DFT results

According to r²SCAN, TiWC (P3m1) (remark: doubtful) has a resistivity from phonons at 300 K (in the basal plane) of 83.98 μΩ cm, a resistivity from phonons at 300 K (along c) of 65.76 μΩ cm, an electron-phonon coupling constant λ of 0.193 and an electrons' mean free path at 300 K of 6.820 nm.